Computed values

1. Pr3Si2O7Cl3 (space group P21): r2SCAN meta-GGA maximum longitudinal piezoelectric stress coefficient 0.72 C m⁻², highest longitudinal piezoelectric charge constant d 5.5 pC/N, largest shear piezoelectric modulus d 9.1 pC/N, magnitude of dh 4.1 pC/N, max. longitudinal piezo voltage constant g 46.3 mV m/N, highest electromechanical coupling constant K² (thickness mode) 2.8 %
2. ZnNiF4 (space group #65): r2SCAN+U single-axis rms displacement u_rms (Zn, 0 K) 0.041 angstrom, single-axis rms displacement u_rms (Ni, 0 K) 0.040 angstrom, single-axis rms displacement u_rms (F, 0 K) 0.061 angstrom
3. SrCu4TiO(PO4)4 (space group #90): r2SCAN and HSE06 (remark: signs depend on the cell's orientation) piezoelectric coefficient e14 0.21 C m⁻²
4. BaSr2CaSe4 (space group P2/m), at 300 K: r2SCAN+rVV10 phononic part of the thermal conductivity for heat flow along the crystallographic a axis 4.7 W/mK, lattice thermal conductivity along the b axis 5.3 W/mK, lattice thermal conductivity along the c axis 4.7 W/mK